Calculated properties

## BaSr4Ta2Nb2O15 in P3m1
vdW-DF results
remark: doubtful: it includes the strain energy of another functional's geometry
E_mix (ref. Ba5Ta2Nb2O15 and Sr5Ta2Nb2O15, both P-3m1): -2.253 meV/atom

## Ba2Sr3Ta2Nb2O15 in P3m1
DFT (PBEsol) results
remark: doubtful: the cell and its end members may not have kept one structure
E_mix (ref. Ba5Ta2Nb2O15 and Sr5Ta2Nb2O15, both P-3m1): 3.176 meV/atom